Calculated properties

Cd5AuAg2 [Immm]; HSE12s; mean atomic volume: 19.7 A^3/atom
Zn$_3$CdMgTe$_5$ [Imm2]; PBEsol; K$_0$: 45 GPa